- Al₃ClNa₄O₁₂Si₃ (P-43n, no. 218): r²SCAN per-atom electron population of the occupied Al(3p) states 0.7, VBM-referenced center of mass of the occupied Al 3p partial DOS -3.11 eV, per-atom electron population of the occupied Si(3p) states 0.9, VBM-referenced center of mass of the occupied Si 3p partial DOS -3.61 eV, per-atom electron population of the occupied O(2p) states 5.2, VBM-referenced center of mass of the occupied O 2p partial DOS -2.02 eV
- Br₇Ge₃Tl (C2/m, no. 12): r²SCAN+rVV10 per-atom electron population of the occupied Br(4p) states 5.3, VBM-referenced center of mass of the occupied Br 4p partial DOS -2.38 eV